Computed values

silicon dangling bond with two O back-bonds and one Si back-bond near the SiO2/Si(111) interface, 1.4 Å into the amorphous SiO2 from interface 1, total charge 0, reaction: Si• + NH3 → Si-NH2 + H | HSE06 (remark: one path at one site in one model; the released atom ends up bonded, not free; an end point may not be fully relaxed; the path dips below its end; not checked against measurements) | final-state energy relative to the isolated neutral dangling bond and gas-phase NH3 -0.58 eV
a Si dangling bond (backed by one Ge, one O and one Si) near the interface of HfO2/SiO2 on Si0.75Ge0.25(001) strained to Si, 0.6 Å into the Si0.75Ge0.25 from interface 1, the upper (001) face of Si0.75Ge0.25 against SiO2, total charge 0, reaction: Si• + NH3 → Si-NH2 + H | RPBE (remark: one path at one site in one model; the bonds that change differ from those named; the released atom ends up bonded, not free; the products have a lower arrangement; not checked against measurements) | final-state energy relative to the isolated neutral dangling bond and gas-phase NH3 0.93 eV
silicon dangling bond with three carbon back bonds near the interface between SiO2 and the polar surfaces of 4H-SiC, 0.8 Å into the 4H-SiC from interface 1, the Si face, (0001), of 4H-SiC against SiO2, total charge 0, reaction: Si• + NH3 → Si-NH2 + H | r2SCAN (remark: one path at one site in one model; an end point may not be fully relaxed; not checked against measurements) | final-state energy relative to the isolated neutral dangling bond and gas-phase NH3 1.94 eV